Computed values

| Compound | Theory | Remark | Common logarithm of the desorption rate coefficient k_des in s⁻¹ at 200 °C | Common logarithm of the desorption rate coefficient k_des in s⁻¹ at 300 °C | Common logarithm of the desorption rate coefficient k_des in s⁻¹ at 400 °C |
|---|---|---|---|---|---|
| SiH2Cl2 on the (321) surface of molybdenum | detailed balance with unit sticking on rev-vdW-DF2 | this method missed its lab check on binding energies; some starts fell apart, so it may be short-lived | 7.8 | 9.2 | 10.1 |
| CH3NH2(ads) on RuAl(100) with Al termination | detailed balance with unit sticking on optB88-vdW//rev-vdW-DF2 | the same calculation in rev-vdW-DF2 missed its lab check on binding energies; the program warned about an electronic state | 5.4 | 7.3 | 8.6 |
| PF3 adsorbed on Ru/Si-terminated CsCl-type RuSi(110) | detailed balance with unit sticking on RPBE//rev-vdW-DF2 | the same calculation in rev-vdW-DF2 missed its lab check on binding energies | 7.2 | 8.8 | 9.9 |
| Al(C2H5)2I(ads) on Al3Ta(110) with Al termination | detailed balance with unit sticking on rev-vdW-DF2 | this method missed its lab check on binding energies; some starts fell apart, so it may be short-lived | 0.0 | 3.2 | 5.4 |
| Ti(C6H6)2 adsorbed on the N/Ti termination of TiN(100) | detailed balance with unit sticking on optB88-vdW//rev-vdW-DF2 | the same calculation in rev-vdW-DF2 missed its lab check on binding energies | 5.9 | 7.7 | 9.0 |
| CH3C(CH2)OH(ads) on CoSi2(111) with Si termination | detailed balance with unit sticking on r2SCAN+rVV10//rev-vdW-DF2 | the same calculation in rev-vdW-DF2 missed its lab check on binding energies | 6.6 | 8.3 | 9.5 |
| atomic Br surface species on the Si-terminated (110) face of Mo3Si | detailed balance with unit sticking on RPBE//rev-vdW-DF2 | the same calculation in rev-vdW-DF2 missed its lab check on binding energies | -11.7 | -7.2 | -4.1 |
| CpH adsorbed on Al-terminated Al3Ti(110) | detailed balance with unit sticking on optB88-vdW//rev-vdW-DF2 | the same calculation in rev-vdW-DF2 missed its lab check on binding energies | 8.6 | 10.0 | 11.0 |